First-principles data

formula & space group & case & functional & remark & electron affinity (EA) [eV] & expt. \\
\hline
lead(IV) fluoride & I4/mmm & atomically thin sheet, 2-layer-thick film & PBE+D3(BJ) & - & 8.29 & - \\
rhombohedral tungsten(IV) sulfide & - & atomically thin sheet, 2-layer-thick film & r2SCAN & doubtful & 3.88 & - \\
Ga4PAs3 & Cm & (010) surface, 8.0 Å film & LDA & - & 4.09 & - \\
(10$\bar{1}$0) carborundum surface & P6$_{3}$/mmc & 4.9-Å-thick slab & PBE & - & 5.72 & SiC (4H, P63mc): electron affinity = 3.2 eV \\
ZrO2 & P42/nmc & (100) surface, 3.6 Å film & PBEsol & - & 2.77 & ZrO2 (phase not stated): electron affinity = 2.4 eV \\
(11$\bar{2}$0) Cd$_{2}$PI surface & R3m & 4.3-Å-thick slab & LDA & - & 3.57 & - \\
GeC & P-6m2 & sheet, 2 layers & rSCAN & doubtful & 2.91 & - \\
ScInN2 & R-3m & (11-20) surface, 14.8 Å film & LDA & - & 3.77 & - \\
(11$\bar{2}$0) magnesium metasilicate surface & R3c & 4.8-Å-thick slab & PBEsol & - & 2.96 & - \\
InGa4P5 & R3m & (11-20) surface, 3.9 Å film & PBEsol & - & 3.79 & - \\
Ge$_{5}$CP$_{6}$ & - & atomically thin sheet & PBE & - & 4.78 & - \\
ordered Hf$_{0.5}$Zr$_{0.5}$S$_{2}$ & C2/m & atomically thin sheet, 2-layer-thick film & PBE0@PBE & - & 4.60 & - \\